DFT results

Compound; Symmetry; Method; Remark; net magnetization [μ_B/atom]
AgNbMoO6; Pnma; r2SCAN+rVV10; -; 0.0
Ta9Rh2B8; Immm; DFT (PBE); -; 0.0
VO(OH); Pc; r2SCAN+U; -; 0.0
(SeCl3)(SO3Cl); R-3; r2SCAN+D4; -; 0.0
SrIr4B4; P42/n; DFT (r2SCAN); -; 0.0
CeNi2Ga7; Cmcm; DFT (r2SCAN); the magnetic order is undecided; 0.0
BaMg2CdTe4; I-42m; HSEsol; -; 0.0
SrHgF3; I4/mmm; DFT (r2SCAN); -; 0.0
LaThSb; P4/nmm; r2SCAN+rVV10; the magnetic order is undecided; 0.1
CuInP2Se6; P31c; r2SCAN+rVV10; -; 0.0
EuTiNb2N4; P-3m1; hybrid DFT (HSE06); -; 0.9
Co6AlB6; Cmmm; DFT (r2SCAN); -; 0.0
AlNbO4; F-43m; DFT (PBE); -; 0.0
CsCl-type CoBe; -; DFT (r2SCAN); -; 0.2
Lu3FeO6; Cm; DFT (r2SCAN); -; 0.0
MgAl2O4; Imma; DFT (r2SCAN); -; 0.0
Hg2PtF6; R-3; hybrid DFT (HSE06); -; 0.0
V4C2N; C2; DFT (r2SCAN); -; 0.0
MnPO3F; P-3m1; r2SCAN+rVV10; -; 0.0
Rb2Mn3Cl12; Fmmm; DFT (PBE); -; 0.6
RbCr2F6; P2/m; r2SCAN+U; -; 0.0
Ta4Os2B3; Pmma; DFT (PBE); -; 0.0
ScBC5; Pmc21; DFT (PBE); -; 0.0
In2SbPo2; P-3m1; r2SCAN+rVV10; -; 0.0